Computed values

According to HSE06 hybrid DFT, Co7 In1 (space group Fm-3m, No. 225) (on the lattice of Rh7In) has a magnetic moment of 1.7 Bohr magnetons per atom.

According to r2SCAN meta-GGA, Al2 B4 P1 Sb5 (space group P3m1, No. 156) (remark: without LO-TO splitting) has a highest-frequency Γ mode without LO–TO splitting of 648 cm⁻¹.

At the r2SCAN meta-GGA level, AgNaSn2Cl6 (space group R3) (remark: without LO-TO splitting) shows a highest-frequency Γ mode without LO–TO splitting of 260 cm⁻¹.

At the DFT (PBEsol) level, ZrPtGeSi (space group Pmn21) shows a volume per atom of 17 Å³ per atom.

According to r2SCAN meta-GGA, Mn2 Ta1 Ti4 V3 (space group Amm2, No. 38) (+3% uniaxial strain along [100]) has a maximum first-shell bond length around vanadium of 3.279 Å and an average lateral strain of -0.981 %.

At the DFT (PBEsol) level, Ga2 Ru3 Ta1 (space group P4/mmm, No. 123) shows a single-crystal elastic constant C44 of 100.1 GPa, a ν_VRH of 0.300, an isotropic aggregate V_P of 5.665 km s⁻¹, a polycrystalline shear wave velocity of 3.030 km s⁻¹ and a Debye temperature Θ_D from the average sound velocity of 416.9 K.

At the HSE06 hybrid DFT level, cubic rubidium fluosilicate (space group Fm-3m, No. 225) shows a volume per atom of 17 Å³ per atom.

According to HISS, Au1 P1 Sr1 (space group Cmc2_1, No. 36) has a calculated band gap E_g of 0.7 eV.